Within PBEsol+DMFT, orthorhombic V3C4 (Immm, no. 71) is found to have a max. long-lived d moment (PM state) of 0.271 μ_B, a max. d-shell μ_inst of 1.804 μ_B and a QP mass enhancement of 1.314.

Within PBEsol+DMFT, ZrNb2C2 (Immm) is found to have a max. long-lived d moment (PM state) of 0.036 μ_B, a max. d-shell μ_inst of 1.675 μ_B and a QP mass enhancement of 1.058.

tetragonal Nb3Se2 (I4/mmm, no. 139) was studied in PBEsol+DMFT, where its max. long-lived d moment (PM state) equals 0.074 μ_B, its max. d-shell μ_inst equals 1.726 μ_B and its QP mass enhancement equals 1.104.

Ti2RhZn (Fm-3m) was studied in PBEsol+DMFT, where its max. long-lived d moment (PM state) equals 0.249 μ_B, its max. d-shell μ_inst equals 1.679 μ_B and its QP mass enhancement equals 1.260.